Calculated properties

binary-encounter-Bethe (BEB) theory on Hartree-Fock orbitals with an ωB97M-V threshold run on gaseous Al(NCO), name: (isocyanato)aluminium (remark: this method missed its lab check) finished: total electron ionization (EI) cross-section maximum = 7.19 Å²
binary-encounter-Bethe (BEB) theory on G0W0 levels//ωB97X-D3(BJ) run on gaseous ZnMeBr, name: bromo(methyl)zinc (remark: this method missed its lab check) finished: total electron ionization (EI) cross-section maximum = 10.4 Å²
binary-encounter-Bethe (BEB) theory on G0W0 levels//ωB97X-D3(BJ) run on gaseous SiMe2(SiH3), name: dimethyl(silyl)silicon (remark: this method missed its lab check) finished: total electron ionization (EI) cross-section maximum = 15.2 Å²
binary-encounter-Bethe (BEB) theory on G0W0 levels//ωB97X-D3(BJ) run on gaseous Ir(C5Me5)(CO)2, name: dicarbonyl(pentamethylcyclopentadienyl)iridium (remark: not checked against measurements) finished: total electron ionization (EI) cross-section maximum = 39.4 Å², electron energy at the ionization cross section maximum = 75 eV
binary-encounter-Bethe (BEB) theory on Hartree-Fock orbitals with an ωB97M-V threshold run on gaseous Ni(OH)(dmap), name: (1-dimethylamino-2-propoxo)(hydroxo)nickel (remark: not checked against measurements; its ionization threshold is unsure) finished: total electron ionization (EI) cross-section maximum = 19.7 Å², electron energy at the ionization cross section maximum = 90 eV
binary-encounter-Bethe (BEB) theory on Hartree-Fock orbitals with an ωB97M-V threshold run on gaseous GeMe2Cl2, name: dichlorodimethylgermane (remark: this method missed its lab check) finished: total electron ionization (EI) cross-section maximum = 14.8 Å²
binary-encounter-Bethe (BEB) theory on Hartree-Fock orbitals with an ωB97M-V threshold run on gaseous SnHEt3, name: triethylhydridotin (remark: this method missed its lab check) finished: total electron ionization (EI) cross-section maximum = 21.4 Å²
binary-encounter-Bethe (BEB) theory on G0W0 levels//ωB97X-D3(BJ) run on gaseous AlMeCl, name: chloro(methyl)aluminium (remark: this method missed its lab check) finished: total electron ionization (EI) cross-section maximum = 10.2 Å²